Simulation summary

DFT (PBEsol) predicts that Au8 Pb1 Ti23 [I-4m2] has a N(E) within ~0.4 eV of EF of 1.086 states/eV per atom. DFT (r2SCAN) gives the (10-10) surface of Al3 Co1 Sn2 Y3 [P-62m] (6.2 Å film) an E_vac − EF of 3.72 eV. HSE12s predicts that a (010) film of ZrRuIn (about 12 Å thick ({001} on the underlying tetragonal axes), with Cd for the outermost In) has a calculated energy band gap of 0.00 eV. hybrid DFT (HSE06) predicts that Ag2 Br2 Cl3 Cs3 [I4/mmm] has a formation energy from the elements of -1.46 eV per atom. MACE-MPA-0 (machine-learned potential) predicts that W2Mo4NbCrC8 [Cm] has an aggregate shear-wave velocity VS of 4.019 km/s and a θD from the mean sound velocity of 615.8 K. DFT (PBEsol) predicts that MgCoNi2N [P2/m] has a N(E) within ~0.4 eV of EF of 0.664 states/eV per atom, a degree of spin polarisation around EF of -17.62 % and a maximum spin magnetic moment on a single atom of 1.018 μB. DFT (r2SCAN) predicts that a Nb substitutional on Te (6-fold site) in O9 Te4 [R-3] (1 in 8) has a calculated maximum gap around the Fermi energy of 2.859 eV and a calculated occupied-unoccupied gap of 0.000 eV. hybrid DFT (HSE06) predicts that the (100) surface of Rh3 W1 [Pmmn] (10.8 Å film) (remark: doubtful: it includes the strain energy of another functional's geometry) has a surface energy γ of 2.75 J m⁻². DFT (PBEsol) gives Co2 Fe1 Ga4 [I4/mmm] a degree of spin polarisation around EF of -2.37 % and a maximum spin magnetic moment on a single atom of 0.507 μB. DFT (PBEsol) predicts that a S substitutional on O (site 4 of 4) in Nb1 O5 V1 [Pnma] (1 in 20) has a ΔE_sub of 2.97 eV. r2SCAN+SOC predicts that Al1 Cu2 Ga1 Pd2 Zr2 [P-4m2] has a formation energy from the elements of -0.59 eV per atom. DFT (PBEsol) predicts that In1 N1 Zr2 [P6_3/mmc] has a N(E) within ~0.4 eV of EF of 0.398 states/eV per atom. r2SCAN+rVV10 gives the (010) surface of O4 Sr2 Zr1 [Pbam] (15.3 Å film) an ionisation energy of 4.51 eV. hybrid DFT (HSE06) gives As3 Fe2 Zr4 [Amm2] a calculated energy band gap of 0.00 eV. DFT (PBEsol) predicts that Ag2 Al4 Ni1 [I4mm] has a formation energy from the elements of -0.20 eV per atom. DFT (PBEsol) predicts that the (100) surface of C1 Ge1 Si1 Sn1 [Pmm2] (16.2 Å film) has an E_vac − EF of 4.74 eV.